Simulation summary

Compound; Space group; Functional; Formation energy [eV atom⁻¹]; observed
RbVWBr6; P3m1; DFT (r2SCAN); -1.11; -
α-Li2O; -; DFT (PBEsol); -1.87; formation enthalpy -594 kJ/mol (298 K)
sodium gold antimonide (Na3Au3Sb2); No. 166; r2SCAN+rVV10; -0.39; -
Rb-K-Pd compound RbKPd; No. 62; DFT (PBE); 0.08; -
Cs3I2Cl3; No. 123; DFT (r2SCAN); -1.69; -
BaZr2N2Se2; No. 71; DFT (r2SCAN); -1.99; -
Lu-Mn-Ga compound LuMnGa; No. 129; DFT (r2SCAN); -0.48; -
RbB(OH)4; No. 82; r2SCAN+rVV10; -1.66; -
Ba3Sn2O5S2; No. 139; DFT (r2SCAN); -2.28; -
ZrNI; No. 166; r2SCAN+D3; -1.64; -
K3BF6; Fm-3m; r2SCAN0; -2.87; -
CuB6S3; No. 148; DFT (r2SCAN); -0.18; -